First-principles data

formula  symmetry  system  method  result
KNaLaTaO5  No. 129  Mo replacing Ta (Mo_Ta), 1-in-4 replacement  r²SCAN0  theoretical HOMO-LUMO gap 3.523 eV; net spin magnetic moment per cell 1 μB; largest atomic spin magnetic moment 0.841 μB
chalcopyrite CuGaS2  -  Zn replacing Ga (Zn_Ga), 1-in-8 replacement  hybrid DFT (HSE06)  theoretical HOMO-LUMO gap 0.000 eV
Ca2Sb2O7  Imma  P substituting for O (2-fold site), 1 in 28  DFT (PBEsol)  theoretical HOMO-LUMO gap 0.324 eV
InAs  -  -  vdW-DF-cx  theoretical HOMO-LUMO gap 0.000 eV